First-principles data

S (P3221) was studied in QSGW with the vertex, where its vertex-corrected QSGW direct band gap equals 3.70 eV and its bandgap E_g (QSGW + vertex) equals 3.59 eV. As measured, S (orthorhombic, Fddd) has a band gap of 2.6 eV.
trigonal SnTi2S6 (P-31m) was studied in HSE06, where its theoretical lowest direct bandgap equals 1.19 eV and its theoretical band gap with SOC equals 0.69 eV.